Calculated properties

[r2SCAN] Hf₆ScN₈ [Fm3̄m], Lu as a dilute alloying solute: dilute heat of solution of Lu = -2.31 eV, solution energy of Lu referenced to its chemical potential at saturation = 0.79 eV, Lu solute misfit volume ΔV = 3.3 Å^3
[r2SCAN] Ni₂Nb [Fd3̄m]: max. atomic moment = 0.55 Bohr magnetons, volume magnetization μ0M = 0.43 T, absolute spin polarisation at the Fermi level = 11 %, energy gain of the FM state over the most stable alternative spin configuration = 26.9 meV per magnetic atom
[a search for surface states (r²SCAN+rVV10)] Al₄Cu₃AgTe₈ [P1], face: (1 0 2) (remark: may differ on a face or cut of like energy): calculated total in-gap energy width of surface states = 0.43 eV, calculated energy by which filled surface states extend into the bandgap = 0.00 eV, calculated energy depth to which empty surface states extend into the bandgap = 0.43 eV
[r2SCAN] MgB₁₂ [Fm3̄m], (3 3 1) slab: γ_surf = 2.51 J/m^2
[r2SCAN] Al₄ThC₄ [P3̄m1], (0001) slab: γ_surf = 1.30 J/m^2
[r2SCAN] AlNbIr₂ [I4/mmm], (1 0 2) slab: workfunction = 3.98 eV
[G0W0@r²SCAN (with r²SCAN's spin-orbit coupling added)] Rb₂SHI [P2₁/m]: calculated direct QP gap (G₀W₀+SOC) = 5.97 eV, smallest vertical gap minus band gap by single-shot GW including spin-orbit effects = 0.00 eV
[r²SCAN+rVV10] Cu₂BaGeSe₄ [P3₁21]: ΔHf = -0.84 eV/atom
[r2SCAN] HfTeO₅ [Cc]: EST(h⁺) = 0.80 eV, hole polaron level depth (ε_pol − E_VBM) = 1.89 eV
[r2SCAN] Pd₄₀Mg₈Sb₇P [I4/mmm]: elastic shear modulus = 52 GPa, Young modulus = 140 GPa
[r²SCAN+rVV10] Cu3MnTe4 [P-43m]: max. atomic moment = 3.89 Bohr magnetons, volume magnetization μ0M = 0.00 T, absolute spin polarisation at the Fermi level = 0.00 %, energy gain of the FM state over the most stable alternative spin configuration = -10 meV per magnetic atom
[r2SCAN] Ca2RhCu3 [R-3m]: theoretical density = 6.15 g/cc, energy above the convex hull of competing phases = -23 meV per atom, energy of cohesion = 3.81 eV/atom, N(EF) = 0.32 per eV per atom